Simulation summary

C14 ScRu2, averaged over orientations, single crystal with fully diffuse surfaces by r2SCAN + spin-orbit coupling + a Boltzmann size-effect model (remark: not checked against measurements; its bulk resistivity comes from a calculation that missed its lab check) => resistivity of a 5 nm wide square wire at 295 K 97.8 uOhm cm, resistivity of a 10 nm wide square wire at 295 K 85.3 uOhm cm, resistivity of a 20 nm wide square wire at 295 K 79.4 uOhm cm, resistivity of a 50 nm wide square wire at 295 K 76.0 uOhm cm